Formula  Space group  Case  Method  Remark  Result
α-Al₂O₃  R3̄c  Y–Hf complex (Y(Al)–Hf(Al)), charge +1, atom: O with 2 Al at 1.87 to 1.88 Å, 1 Hf at 2.09 Å and 1 Y at 2.36 Å, 2.1 Å from the defect  r2SCAN ΔSCF  such values missed their lab check  ΔEB(O 1s) relative to the perfect crystal 0.16 eV; initial-state term of ΔEB(O 1s) (defective minus perfect crystal) 0.49 eV; ΔEB(O 1s) due to final-state effects (vs. the pristine host) -0.33 eV
hydroxylated monoclinic HfO₂(1̄11) surface (2.3 terminal OH/nm², 2.3 bridging OH/nm²)  -  O atom (in C2CoNO3; bonded to N) of the adsorbed product of the step Co(CO)3(NO) → Co(CO)2(NO)* + CO, at a coverage of 0.76/nm²  PBEsol ΔSCF on r2SCAN+rVV10 geometries  not checked against measurements; the product may have lower forms; less sure, as electrons probably drifted into a level that the hole pulls down  O 1s binding energy minus that of O bonded to N in gaseous Co(CO)₃(NO) -1.92 eV
a-HfO₂-coated a-Al₂O₃  -  O atom (bonded to 2 Al at 1.70 to 1.76 Å with an angle of 145°; 4.4 Å from the defect's centre; 5.5 Å into the amorphous Al2O3 from the other interface) at an O vacancy (charge 0; 4.2 Å into the amorphous Al2O3 from the interface) in a stack  PBEsol ΔSCF on HSE06 geometries  atoms' shifts narrowly missed their lab check; one small model of the interface; not converged with the cell's size  O 1s core-level shift with respect to the mean binding energy in the interior of a-Al₂O₃ without the defect -0.68 eV; O 1s ΔBE (initial-state part, ref. mean BE inside a-Al₂O₃ without the defect) -0.70 eV
In-Zn-O in the amorphous phase (In:Zn at. ratio 5:1)  -  O atom (of a hydroxyl; neighbours In at 2.18 Å (which has 6 O), In at 2.29 Å (6 O), In at 2.56 Å (6 O); H at 0.975 Å; 0.97 Å from the defect) at interstitial H (charge +1; as a hydroxyl; nearest metals Zn at 2.5 Å, In at 2.6 Å, In at 2.7 Å, In at 2.9 Å and In at 3.1 Å)  LAK ΔSCF on r2SCAN geometries  a learned potential made the glass; without the cell's charged background, about 0.2 eV higher per unit of positive charge  O 1s BE shift vs. mean O BE of the defect-free film 1.30 eV
amorphous Al₂O₃ sandwiched between TiN(001) electrodes with 5.2 additional O atoms/nm²  -  O atom (bonded to 1 Ti at 1.85 Å and 2 Al at 1.98 to 2.00 Å; bonded to the added Ti; 3.9 Å into the amorphous Al2O3 from the electrode's outer plane) at Ti on Al's site (2.2 Å into the amorphous Al2O3 from the electrode's outer plane) in a stack  r2SCAN ΔSCF  atoms' shifts narrowly missed their lab check; one small model of the interface; the stack has a lower, rebuilt form; the shift's zero is unsure by a few tenths of an eV  O 1s XPS chemical shift from the mean binding energy 3–5.5 Å from the metal electrode in defect-free amorphous Al₂O₃ -0.51 eV
amorphous In-Ga-Zn oxide (In:Ga:Zn = 5:1:3)  -  O atom (neighbours Ga at 1.88 Å (which has 5 O), Zn at 1.94 Å (5 O), Zn at 2.03 Å (4 O), In at 2.31 Å (6 O); 2.54 Å from the defect) at interstitial H (charge -1; as H on metal; nearest metals Zn at 1.7 Å, Zn at 1.9 Å, In at 2.3 Å, Ga at 2.4 Å and Zn at 3.1 Å)  HSE06 ΔSCF on r2SCAN geometries  not checked against measurements; a learned potential made the glass; usually not the lowest form at this charge; without the cell's charged background, about 0.2 eV higher per unit of positive charge  O 1s BE shift vs. mean O BE of the defect-free film -0.32 eV
In₂O₃ (amorphous)  -  O atom (of a hydroxyl; neighbours In at 2.23 Å (which has 5 O), In at 2.27 Å (6 O), In at 2.42 Å (6 O); H at 0.993 Å; 0.99 Å from the defect) at interstitial H (charge -1; as a hydroxyl; nearest metals In at 2.6 Å, In at 2.7 Å, In at 2.7 Å, In at 2.8 Å and In at 2.9 Å)  r2SCAN ΔSCF  a learned potential made the glass; it may ionize in a larger cell; metals trap two of the electrons, and in HSE06 such forms are almost never as stable as charge +1; includes a lasting rearrangement of the glass; without the cell's charged background, about 0.2 eV higher per unit of positive charge  O 1s BE shift vs. mean O BE of the defect-free film 0.63 eV
amorphous In-Ga-Zn-O (In:Ga:Zn = 2:1:3)  -  O atom (neighbours Ga at 1.92 Å (which has 4 O), In at 2.24 Å (5 O), In at 2.24 Å (6 O), In at 2.27 Å (6 O); 1.68 Å from the defect) at an O vacancy with one H 3.7 Å away (charge +1; as H on metal; the missing O was bonded to 3 In and 2 Zn; the metals nearest to the vacant site are Zn at 2.2 Å, In at 2.2 Å, In at 2.3 Å, In at 2.5 Å and Zn at 2.5 Å)  LAK ΔSCF on r2SCAN geometries  not checked against measurements; a learned potential made the glass; without the cell's charged background, about 0.2 eV higher per unit of positive charge  O 1s BE shift vs. mean O BE of the defect-free film 0.14 eV
surface-hydroxylated m-ZrO₂(1̄11) (4.5 OH_br/nm²)  -  O atom (in C12H10Co2O6; bonded to C; one of 5 alike) of reacted dicobalt hexacarbonyl tert-butylacetylene (rearranged), at a coverage of 0.75/nm²  HSE06 ΔSCF on r2SCAN+rVV10 geometries  not checked against measurements; other products may be lower; less sure, as electrons probably drifted into a level that the hole pulls down  core-level O 1s binding-energy shift (relative to O bonded to C in gaseous CCTBA) -0.70 eV
TiN(001)/monoclinic HfO₂(010)/TiN(001) capacitor with excess oxygen (7.5 atoms/nm²)  -  O atom (bonded to 1 H at 0.99 Å, 1 Ti at 2.04 Å and 2 Hf at 2.25 to 2.51 Å; bonded to the added H; 2.2 Å into the monoclinic HfO2(010) from the electrode's outer plane) at interstitial H (2.1 Å into the monoclinic HfO2(010) from the electrode's outer plane) in a stack  r2SCAN ΔSCF  atoms' shifts narrowly missed their lab check; one small model of the interface  ΔEB(O 1s) relative to the same atom in the defect-free system 1.60 eV
amorphous In-Ga-Zn-O (In:Ga:Zn = 3:2:1)  -  O atom (neighbours Ga at 2.02 Å (which has 4 O), In at 2.17 Å (6 O), In at 2.23 Å (6 O), In at 2.23 Å (5 O); 2.44 Å from the defect) at an O vacancy holding one H (charge +1; as H on metal; the missing O was bonded to 2 In and 1 Ga; nearest metals Ga at 1.8 Å, In at 2.2 Å, In at 2.3 Å, In at 3.6 Å and Ga at 3.7 Å)  LAK ΔSCF on r2SCAN geometries  not checked against measurements; a learned potential made the glass; without the cell's charged background, about 0.2 eV higher per unit of positive charge  O 1s BE shift vs. mean O BE of the defect-free film -0.40 eV
HfSiO₄  I4₁/amd  Ti–La complex (Ti(Hf)–La(Hf)), charge -1, atom: O with 1 Si at 1.58 Å, 1 Hf at 1.98 Å and 1 Ti at 2.69 Å, 2.7 Å from the defect  PBEsol ΔSCF on r2SCAN geometries  such values missed their lab check  ΔEB(O 1s) relative to the perfect crystal -0.91 eV
amorphous In-Ga-Zn oxide (In:Ga:Zn = 2:1:2)  -  O atom (of a hydroxyl; neighbours Ga at 1.86 Å (which has 4 O), Zn at 2.00 Å (4 O); H at 0.975 Å; 0.97 Å from the defect) at interstitial H (charge +1; as a hydroxyl; nearest metals Ga at 2.4 Å, Zn at 2.4 Å, Ga at 2.9 Å, Zn at 3.0 Å and In at 3.3 Å)  r2SCAN ΔSCF  a learned potential made the glass; without the cell's charged background, about 0.2 eV higher per unit of positive charge  O 1s BE shift vs. mean O BE of the defect-free film 2.16 eV
Ga₂O₃ (amorphous)  -  O atom (neighbours Ga at 1.77 Å (which has 4 O), Ga at 1.90 Å (5 O), Ga at 1.97 Å (6 O); 2.58 Å from the defect) at interstitial H (charge -1; as H on metal; nearest metals Ga at 1.6 Å, Ga at 2.0 Å, Ga at 3.1 Å, Ga at 3.6 Å and Ga at 3.6 Å)  r2SCAN ΔSCF  not checked against measurements; a learned potential made the glass; usually not the lowest form at this charge; without the cell's charged background, about 0.2 eV higher per unit of positive charge  O 1s BE shift vs. mean O BE of the defect-free film -0.56 eV
rhombohedral AlLaO₃  R3̄c  vacancy–F complex (Va(La)–F(O)), charge -2, atom: O with 2 Al at 1.86 to 1.87 Å and 3 La at 2.53 to 2.66 Å, 2.7 Å from the defect  HSE06 ΔSCF on r2SCAN geometries  such values missed their lab check  ΔEB(O 1s) relative to the perfect crystal -0.47 eV
α-cristobalite SiO2(101) with 4.9 single silanols per nm²  -  O atom (in C3H9O4Si; bonded to C and Si; accepting an H bond from O) of the adsorbed product of the step O-SiHMe(OEt)* + O3 → O-SiMe(OEt)(OOOH)* (earlier: SiHMe(OEt)2 binds at O-H and loses OEt as EtOH), coverage 0.61 per nm²  PBEsol ΔSCF on r2SCAN+rVV10 geometries  not checked against measurements; the product may have lower forms  core-level O 1s binding-energy shift (relative to O bonded to C and Si in gaseous SiHMe(OEt)2) 0.60 eV
amorphous SiO₂/monolayer MoS₂ stack  -  O atom (bonded to 2 Si at 1.62 to 1.65 Å with an angle of 119°; 2.7 Å from the defect's centre; 6.0 Å into the amorphous SiO2 from the other interface) at an O vacancy (charge 0; 7.6 Å into the amorphous SiO2 from the interface) in a stack  HSE06 ΔSCF on HSE06+D3(BJ) geometries  atoms' shifts narrowly missed their lab check; one small model of the interface  O 1s core-level shift with respect to the mean binding energy in the interior of a-SiO₂ without the defect -0.26 eV
a-Al₂O₃-coated a-InGa₃Zn₂O₈  -  O atom (bonded to 1 Al at 1.74 Å, 1 Zn at 1.97 Å and 1 In at 2.18 Å; 3.1 Å from the defect's centre; 2.0 Å into the amorphous InGa3Zn2O8 from the interface) at an O vacancy with added S (charge 0; 0.6 Å into the amorphous Al2O3 from the interface) in a stack  r2SCAN ΔSCF on HSE06 geometries  atoms' shifts narrowly missed their lab check; one small model of the interface; includes a wider rearrangement of the stack  ΔEB(O 1s) relative to the same atom in the defect-free system 0.31 eV
amorphous Al2O3 on amorphous InGaZnO4  -  O atom (bonded to 3 Al at 1.77 to 1.88 Å; 4.1 Å from the defect's centre; 3.7 Å into the amorphous Al2O3 from the interface) at an O vacancy with added 2 F (charge 0; 2.4 Å into the amorphous Al2O3 from the interface) in a stack  PBEsol ΔSCF on HSE06 geometries  atoms' shifts narrowly missed their lab check; one small model of the interface  O 1s core-level shift with respect to the mean binding energy in the interior of a-Al₂O₃ without the defect 0.50 eV; O 1s ΔBE (initial-state part, ref. mean BE inside a-Al₂O₃ without the defect) 0.46 eV; final-state shift ΔEFS(O 1s) vs. the mean line inside a-Al₂O₃ without the defect 0.04 eV
bare Ir(111)  -  O atom (in CO; bonded to C) of the adsorbed product of the step Ni(CO)4 → Ni(CO)3* + CO*, coverage 0.98 per nm²  r2SCAN ΔSCF on r2SCAN+rVV10 geometries  not checked against measurements; the product may have lower forms  O 1s BE shift (after adding the work function of the surface without adsorbates, reference: O attached to C in Ni(CO)₄ vapor) -2.64 eV; O 1s BE shift, initial-state part (adsorbate-free surface WF added, reference: O bonded to C in gas-phase Ni(CO)₄) -0.02 eV; electronic relaxation part of the work-function-corrected oxygen 1s XPS shift vs. O attached to C in Ni(CO)₄ vapour (Φ of the adsorbate-free surface added) -2.62 eV
In-Zn-O in the amorphous phase (In:Zn at. ratio 1:5)  -  O atom (neighbours Zn at 1.84 Å (which has 4 O), Zn at 1.98 Å (4 O), Zn at 2.05 Å (5 O), In at 2.16 Å (6 O)), quenched, defect-free, sample ID 3  LAK ΔSCF on r2SCAN geometries  not checked against measurements; a learned potential made the glass  O 1s BE shift vs. mean O BE of the defect-free film -0.61 eV
gaseous ruthenium tetroxide (RuO4)  -  O atom (bonded to Ru; one of 4 alike), isolated molecular species  all-electron r2SCAN ΔSCF on r2SCAN+rVV10 geometries  its lab check passed, but lacked some of these elements  O 1s binding energy shift relative to O bonded to 2 H in gas-phase H₂O -0.62 eV
HfSiO4 on Si(001)  -  O atom (bonded to 1 Si at 1.67 Å and 2 Hf at 2.11 to 2.30 Å; 5.2 Å from the defect's centre; 3.2 Å into the amorphous HfSiO4 from the interface) at an O vacancy (charge +2; 2.8 Å into the amorphous HfSiO4 from the interface) in a stack  HSE06 ΔSCF  atoms' shifts narrowly missed their lab check; one small model of the interface  O 1s core-level shift with respect to the mean binding energy in the interior of a-HfSiO₄ without the defect 1.09 eV
In-Ga-O in the amorphous phase (In:Ga at. ratio 1:1)  -  O atom (neighbours Ga at 1.90 Å (which has 4 O), Ga at 1.97 Å (3 O), In at 2.13 Å (5 O), In at 2.24 Å (4 O); 3.14 Å from the defect) at an O vacancy holding one H (charge -1; as H on metal; the missing O was bonded to 1 In and 2 Ga; nearest metals Ga at 2.0 Å, Ga at 2.2 Å, In at 2.3 Å, In at 2.8 Å and In at 3.5 Å)  r2SCAN ΔSCF  not checked against measurements; a learned potential made the glass; metals trap two of the electrons, and in HSE06 such forms are almost never as stable as charge +1; includes a lasting rearrangement of the glass; without the cell's charged background, about 0.2 eV higher per unit of positive charge  O 1s BE shift vs. mean O BE of the defect-free film 0.88 eV
hydroxylated hexagonal La2O3(0001), with 10.0 OH per nm²  -  surface O atom (bonded to 2 H and 2 La; donating an H bond to O; 0.2 Å above the adsorbate-free surface's top heavy atom) beside reacted B2H6 (rearranged), coverage 0.83 per nm²  HSE06 ΔSCF on r2SCAN+rVV10 geometries  its lab check passed, but had no case like this; one of several forms of this termination; the surface is metastable, as it has a lower form; the substrate's O line converged slowly; other products may be lower; a little less sure, as it converged slowly  XPS chemical shift of O 1s from the substrate component 4.36 eV
ZrSiO4  I41/amd  P on Si's site next to Y on Zr's site, charge 0, atom: O with 1 P at 1.53 Å, 1 Zr at 2.23 Å and 1 Y at 2.44 Å, 1.5 Å from the defect  HSE06 ΔSCF on r2SCAN geometries  such values missed their lab check  ΔEB(O 1s) relative to the perfect crystal 0.91 eV
amorphous ZrO2 between TiN(001) electrodes with 5.2 more O per nm²  -  O atom (bonded to 2 Zr at 1.96 to 2.11 Å with an angle of 120°; 1.4 Å from the defect's centre; 4.3 Å into the amorphous ZrO2 from the electrode's outer plane) at an O vacancy (4.1 Å into the amorphous ZrO2 from the electrode's outer plane) in a stack  r2SCAN ΔSCF  atoms' shifts narrowly missed their lab check; one small model of the interface; includes a wider rearrangement of the stack; atoms move off their sites; a lower structure may be missing  ΔEB(O 1s) relative to the same atom in the defect-free system 0.42 eV
amorphous In-Ga-Zn-O (In:Ga:Zn = 3:1:1)  -  O atom (neighbours Zn at 1.93 Å (which has 4 O), In at 2.10 Å (5 O), In at 2.18 Å (6 O), In at 2.22 Å (6 O)), quenched, defect-free, sample ID 5  HSE06 ΔSCF on r2SCAN geometries  not checked against measurements; a learned potential made the glass  O 1s BE shift vs. mean O BE of the defect-free film 0.25 eV
amorphous In-Ga oxide (In:Ga = 2:1)  -  O atom (neighbours Ga at 1.88 Å (which has 4 O), In at 2.27 Å (5 O), In at 2.28 Å (6 O), In at 2.30 Å (6 O)), defect-free, quenched sample 5  LAK ΔSCF on r2SCAN geometries  not checked against measurements; a learned potential made the glass  O 1s BE shift vs. mean O BE of the defect-free film 0.49 eV
Al2O3 on Al0.25Ga0.75N(0001)  -  O atom (bonded to 3 Al at 1.74 to 1.79 Å; 2.9 Å from the defect's centre; 1.2 Å into the amorphous Al2O3 from the interface at the N face (000-1) of Al0.25Ga0.75N) at an N dangling bond (backed by three Al) with S in place of the N (charge 0; 0.7 Å into the Al0.25Ga0.75N from the interface at the N face (000-1) of Al0.25Ga0.75N) in a stack  r2SCAN ΔSCF on HSE06 geometries  atoms' shifts narrowly missed their lab check; one small model of the interface; the glass has partly ordered  ΔEB(O 1s) relative to the same atom in the defect-free system -0.19 eV
In-Ga-O in the amorphous phase (In:Ga at. ratio 3:1)  -  O atom (neighbours Ga at 1.79 Å (which has 4 O), In at 2.09 Å (6 O), In at 2.17 Å (5 O); 2.4 Å from the defect) at interstitial H (charge -1; as H on metal; nearest metals In at 1.7 Å, In at 2.1 Å, In at 2.9 Å, Ga at 3.0 Å and In at 3.6 Å)  LAK ΔSCF on r2SCAN geometries  not checked against measurements; a learned potential made the glass; usually not the lowest form at this charge; includes a lasting rearrangement of the glass; without the cell's charged background, about 0.2 eV higher per unit of positive charge  O 1s BE shift vs. mean O BE of the defect-free film 0.16 eV
cuprite (Cu₂O)  -  Zn-for-Cu substitution (Zn(Cu)), charge -1, atom: O with 3 Cu at 1.83 to 1.88 Å and 1 Zn at 1.98 Å, 2.0 Å from the defect  HSE06 ΔSCF on r2SCAN geometries  such values missed their lab check  ΔEB(O 1s) relative to the perfect crystal -1.31 eV